At the r2SCAN+D3(BJ) level, AgAsSe2 (R-3m) (at 1 GPa) shows a density of states within about 0.2 eV of the Fermi energy of 0.067 states/eV per atom.